- Pca2_1 Hf₀.₅Zr₀.₅O₂ (001) slab in vacuum (4 cation layers), polar axis c, Hf and Zr in alternate planes, with 2 H2O taken up on each face per 26 Å² cell: one-shot HSE06 on r²SCAN+rVV10 orbitals and geometries (remark: the same calculation in r2SCAN+rVV10 missed its lab check; includes the effect of the field from its faces' net charge; it may have no barrier to the lower form; rough, as the bare film leaves this phase; only metastable) mean H₂O uptake energy per molecule, relative to the adsorbate-free film (negative if downhill) -1.045 eV